Task: estimate the vdW-DF-cx result for ordered In0.8Ga0.2Te0.6Se0.4 (Cm, no. 8).
Answer: near-Fermi-level density of states (DOS, window half-width ≈ 0.4 eV) 0.418 states/eV per atom

Q: What does vdW-DF2 give for Ga_{Co} in inverse Heusler CoFe2Ge (substitution level 1/8)?
A: The near-Fermi-level density of states (DOS, window half-width ≈ 0.4 eV) is 0.738 states/eV per atom, the spin polarization around the Fermi energy is -12.57 %, the net spin magnetic moment per cell is 40.64 μB and the highest spin magnetic moment among all atomic sites is 2.654 μB.

Q: What does r²SCAN+rVV10 give for Ni_{Mn} in GaRh2Mn (Fm-3m, no. 225) (doped with 25% nickel)?
A: The near-Fermi-level density of states (DOS, window half-width ≈ 0.4 eV) is 0.460 states/eV per atom, the spin polarization around the Fermi energy is 35.76 %, the net spin magnetic moment per cell is 15.71 μB and the highest spin magnetic moment among all atomic sites is 3.877 μB.

Q: What does HSE06 give for neutral V_{Ni} (next to 2 Ni, 2 Pt and 8 Zn) in Zn4Ni3Pt (Pmmm, no. 47) (cell size N_atoms = 32) (remark: doubtful: the average over energy may be far from the value at the Fermi level itself, and can even change the other way)?
A: The near-Fermi-level density of states (DOS, window half-width ≈ 0.4 eV) is 0.234 states/eV per atom.

Q: What does r2SCAN give for ordered Sn0.125Si0.875 (P2_1/m, no. 11)?
A: The near-Fermi-level density of states (DOS, window half-width ≈ 0.4 eV) is 0.110 states/eV per atom.

Q: What does mBEEF give for Mo_{Fe} (next to 4 Fe and 4 Si) in D03 triiron silicide (doped with 16.7% molybdenum)?
A: The near-Fermi-level density of states (DOS, window half-width ≈ 0.4 eV) is 0.729 states/eV per atom, the spin polarization around the Fermi energy is -16.57 %, the net spin magnetic moment per cell is 10.09 μB and the highest spin magnetic moment among all atomic sites is 2.375 μB.

Q: What does PBEsol give for As substituting for Si (site 2 of 3) in CoSi4 (P3121) (1 in 24)?
A: The near-Fermi-level density of states (DOS, window half-width ≈ 0.4 eV) is 0.232 states/eV per atom.

Task: estimate the r2SCAN result for neutral V_{Ge} (next to 1 C) in Ge3SiC (C2/m, no. 12) (cell size N_atoms = 30).
Answer: near-Fermi-level density of states (DOS, window half-width ≈ 0.4 eV) 0.190 states/eV per atom

Task: estimate the LDA result for Cd_{In} in InHgCl (I4/mmm, no. 139) (substitution level 1/10).
Answer: near-Fermi-level density of states (DOS, window half-width ≈ 0.4 eV) 0.123 states/eV per atom

Q: What does PBEsol give for Zr substituting for Pd in PdSe2 (Pa-3) (1 in 8)?
A: The near-Fermi-level density of states (DOS, window half-width ≈ 0.4 eV) is 0.629 states/eV per atom.

Task: estimate the r²SCAN+rVV10 result for Cr substituting for Mo in Ti2MoPd (P4/mmm) (1 in 8).
Answer: near-Fermi-level density of states (DOS, window half-width ≈ 0.4 eV) 0.700 states/eV per atom

Q: What does PBEsol+D3 give for CuSn2 (Fm-3m) (remark: doubtful)?
A: The near-Fermi-level density of states (DOS, window half-width ≈ 0.4 eV) is 0.517 states/eV per atom.

Task: estimate the r²SCAN+SOC result for CdY2Ge2 (P4/mbm, no. 127).
Answer: near-Fermi-level density of states (DOS, window half-width ≈ 0.4 eV) 0.272 states/eV per atom

Task: estimate the HSE06 result for Hf substituting for Ti in TiNb2Mo5 (I4/mmm) (1 in 4).
Answer: near-Fermi-level density of states (DOS, window half-width ≈ 0.4 eV) 0.644 states/eV per atom

Q: What does TM give for AgMg3Ba4 (P4/mmm, no. 123)?
A: The near-Fermi-level density of states (DOS, window half-width ≈ 0.4 eV) is 1.003 states/eV per atom.

Task: estimate the PBEsol result for RuSmGe (P4/nmm, no. 129).
Answer: near-Fermi-level density of states (DOS, window half-width ≈ 0.4 eV) 3.021 states/eV per atom, spin polarization around the Fermi energy 86.26 % and highest spin magnetic moment among all atomic sites 5.486 μB

Task: estimate the PBEsol result for neutral V_{O} in CrAg2O2 (P-3m1, no. 164) (cell size N_atoms = 35).
Answer: near-Fermi-level density of states (DOS, window half-width ≈ 0.4 eV) 0.431 states/eV per atom, spin polarization around the Fermi energy 77.88 %, net spin magnetic moment per cell 18.83 μB and highest spin magnetic moment among all atomic sites 2.295 μB

Task: estimate the r²SCAN+rVV10 result for Cr substituting for Fe (next to 8 Fe) in D03 Fe3Ga (Fm-3m) (1 in 24).
Answer: near-Fermi-level density of states (DOS, window half-width ≈ 0.4 eV) 0.769 states/eV per atom, spin polarization around the Fermi energy -48.26 %, net spin magnetic moment per cell 57.97 μB and highest spin magnetic moment among all atomic sites 2.751 μB

Q: What does HSE03 give for Zr_{Ir} in fcc iridium (Fm-3m, no. 225) (substitution level 1/27)?
A: The near-Fermi-level density of states (DOS, window half-width ≈ 0.4 eV) is 0.707 states/eV per atom.

Task: estimate the r2SCAN result for Mg3Y3PtPd2 (P31m).
Answer: near-Fermi-level density of states (DOS, window half-width ≈ 0.4 eV) 0.690 states/eV per atom

Task: estimate the vdW-DF2 result for Fe_{In} in Cu3Au-type InPt3 (substitution level 1/8).
Answer: near-Fermi-level density of states (DOS, window half-width ≈ 0.4 eV) 0.852 states/eV per atom, spin polarization around the Fermi energy -3.16 % and highest spin magnetic moment among all atomic sites 3.317 μB

Task: estimate the PBEsol result for neutral Se_{Pd} (12-fold site) in SnPd5Se (P4/mmm, no. 123) (cell size N_atoms = 28).
Answer: near-Fermi-level density of states (DOS, window half-width ≈ 0.4 eV) 0.545 states/eV per atom

Task: estimate the LDA result for Pt_{Ni} in Ni3Mg2B (R-3m, no. 166) (substitution level 1/12).
Answer: near-Fermi-level density of states (DOS, window half-width ≈ 0.4 eV) 0.460 states/eV per atom

Q: What does PBEsol give for neutral Cr_{Pd} (site 2 of 5) in Pd14CrTe (P4/mmm, no. 123) (cell size N_atoms = 32)?
A: The near-Fermi-level density of states (DOS, window half-width ≈ 0.4 eV) is 1.185 states/eV per atom, the spin polarization around the Fermi energy is 23.15 %, the net spin magnetic moment per cell is 9.28 μB and the highest spin magnetic moment among all atomic sites is 3.116 μB.

Q: What does BEEF-vdW give for HfZr3NbN5 (R3m)?
A: The near-Fermi-level density of states (DOS, window half-width ≈ 0.4 eV) is 0.345 states/eV per atom.

Task: estimate the HSE06 result for Cu2In2Co (Fmmm, no. 69).
Answer: near-Fermi-level density of states (DOS, window half-width ≈ 0.4 eV) 0.322 states/eV per atom, spin polarization around the Fermi energy -13.45 % and highest spin magnetic moment among all atomic sites 1.986 μB

Task: estimate the r2SCAN result for LaBaSi2 (Cmcm, no. 63).
Answer: near-Fermi-level density of states (DOS, window half-width ≈ 0.4 eV) 0.650 states/eV per atom

Task: estimate the OFR2 result for Sb substituting for Ge in FeGe2 (I4/mcm) (1 in 16).
Answer: near-Fermi-level density of states (DOS, window half-width ≈ 0.4 eV) 0.474 states/eV per atom, spin polarization around the Fermi energy -5.52 %, net spin magnetic moment per cell 11.5 μB and highest spin magnetic moment among all atomic sites 1.609 μB

Task: estimate the r²SCAN+D3(BJ)-ATM result for neutral V_{Te} (site 2 of 2) in ordered PtSSe0.6Te0.4 (P3m1, no. 156) (cell size N_atoms = 45).
Answer: near-Fermi-level density of states (DOS, window half-width ≈ 0.4 eV) 0.246 states/eV per atom

Q: What does HSE06 give for Rb2NbF6 (P-3m1)?
A: The near-Fermi-level density of states (DOS, window half-width ≈ 0.4 eV) is 0.275 states/eV per atom.

Task: estimate the r2SCAN result for Al substituting for Zn in CoPtZn2 (P4/mmm) (1 in 16).
Answer: near-Fermi-level density of states (DOS, window half-width ≈ 0.4 eV) 0.291 states/eV per atom, spin polarization around the Fermi energy -9.90 %, net spin magnetic moment per cell 11.71 μB and highest spin magnetic moment among all atomic sites 1.679 μB

Task: estimate the PBEsol result for Ru_{Sn} in Cu3Au-type SnPt3 (substitution level 1/8).
Answer: near-Fermi-level density of states (DOS, window half-width ≈ 0.4 eV) 0.578 states/eV per atom, spin polarization around the Fermi energy -10.72 % and highest spin magnetic moment among all atomic sites 2.235 μB